| Compound | Space group | System | Functional | Result |
|---|---|---|---|---|
| Sm12ScPd11AgSn11 | Amm2 | compare: mixture | BEEF-vdW | formation energy in BEEF-vdW -0.830 eV per atom; spread of the formation energy over BEEF-vdW's ensemble 0.103 eV per atom; spread of the energy above the mixture of its competing phases 7 meV per atom; share of the ensemble in which it lies below the mixture of its competing phases 6 % |
| Ti3BN | Pnma | compare: mixture | BEEF-vdW | formation energy in BEEF-vdW -1.065 eV per atom; spread of the formation energy over BEEF-vdW's ensemble 0.090 eV per atom; spread of the energy above the mixture of its competing phases 4 meV per atom; share of the ensemble in which it lies below the mixture of its competing phases 0.00 % |
| Mg2Zr6N9 | C2/m | compare: mixture | BEEF-vdW | formation energy in BEEF-vdW -1.423 eV per atom; spread of the formation energy over BEEF-vdW's ensemble 0.246 eV per atom; spread of the energy above the mixture of its competing phases 9 meV per atom; share of the ensemble in which it lies below the mixture of its competing phases 1 % |
| Zr2NiSi4SbTe | Cmmm | compare: mixture | BEEF-vdW | formation energy in BEEF-vdW -0.533 eV per atom; spread of the formation energy over BEEF-vdW's ensemble 0.159 eV per atom; spread of the energy above the mixture of its competing phases 44 meV per atom; share of the ensemble in which it lies below the mixture of its competing phases 18 % |
| BaB2O4 | Pbcn | compare: structure | BEEF-vdW | formation energy in BEEF-vdW -2.726 eV per atom; spread of the formation energy over BEEF-vdW's ensemble 0.241 eV per atom; spread of the energy above the lower structure in its try's report 20 meV per atom; share of the ensemble in which it lies below the lower structure in its try's report 75 % |
| orthorhombic Ti2BC | Cmcm | compare: mixture | BEEF-vdW | formation energy in BEEF-vdW -0.835 eV per atom; spread of the formation energy over BEEF-vdW's ensemble 0.114 eV per atom; spread of the energy above the mixture of its competing phases 14 meV per atom; share of the ensemble in which it lies below the mixture of its competing phases 0.00 % |
| monoclinic HfTi2N3 | C2/m | compare: mixture | BEEF-vdW | formation energy in BEEF-vdW -1.609 eV per atom; spread of the formation energy over BEEF-vdW's ensemble 0.232 eV per atom; spread of the energy above the mixture of its competing phases 9 meV per atom; share of the ensemble in which it lies below the mixture of its competing phases 0.00 % |
| tetragonal SrSc34O5N30 | I4/m | compare: mixture | BEEF-vdW | formation energy in BEEF-vdW -2.050 eV per atom; spread of the formation energy over BEEF-vdW's ensemble 0.264 eV per atom; spread of the energy above the mixture of its competing phases 3 meV per atom; share of the ensemble in which it lies below the mixture of its competing phases 0.00 % |
| orthorhombic Na3O(OH) | Pnma | compare: mixture | BEEF-vdW | formation energy in BEEF-vdW -1.275 eV per atom; spread of the formation energy over BEEF-vdW's ensemble 0.193 eV per atom; spread of the energy above the mixture of its competing phases 11 meV per atom; share of the ensemble in which it lies below the mixture of its competing phases 1 % |
| orthorhombic Mg4SnAs4 | Pnma | compare: mixture | BEEF-vdW | formation energy in BEEF-vdW -0.439 eV per atom; spread of the formation energy over BEEF-vdW's ensemble 0.151 eV per atom; spread of the energy above the mixture of its competing phases 18 meV per atom; share of the ensemble in which it lies below the mixture of its competing phases 0.00 % |
| cubic Ca3Pd12Ag | Im-3m | compare: mixture | BEEF-vdW | formation energy in BEEF-vdW -0.408 eV per atom; spread of the formation energy over BEEF-vdW's ensemble 0.117 eV per atom; spread of the energy above the mixture of its competing phases 62 meV per atom; share of the ensemble in which it lies below the mixture of its competing phases 36 % |